formula  symmetry  method  lowest zone-centre optic mode frequency (negative when imaginary) [cm⁻¹]
rhombohedral Bi$_{2}$Sn$_{2}$Mg  R-3m, No. 166  AM05  52.18
hcp Hf  P6$_{3}$/mmc, No. 194  optB88-vdW  69.56